DFT results

## diamond (C), substitutional magnesium dopant adjacent to a substitutional boron dopant, charge 0, spin 1/2, about Cs symmetry, nucleus: C with 4 C at 1.53 to 1.55 Å, 2.34 Å from the atom with the most spin, mean of 2 alike
PBEsol on HSE06 geometries results
isotropic ¹³C hyperfine coupling a: 21.6 MHz
axial ¹³C hyperfine coupling b (A∥ = a + 2b): 4.40 MHz
net spin on the atom (in its Voronoi cell): 0.033 electrons

## 4H-SiC (P63mc), vanadium (V, which isn't a vacancy) on Si's site next to interstitial F, 4H polytype, charge -2, spin 1, on the hexagonal site of Si, about Cs symmetry, nucleus: C with 3 Si at 1.81 to 1.88 Å and 1 V at 2.08 Å, 2.08 Å from the atom with the most spin, mean of 3 alike
DD-PBE0 on HSE06 geometries results
isotropic ¹³C hyperfine coupling a: -11.3 MHz
axial ¹³C hyperfine coupling b (A∥ = a + 2b): -0.16 MHz
net spin on the atom (in its Voronoi cell): -0.011 electrons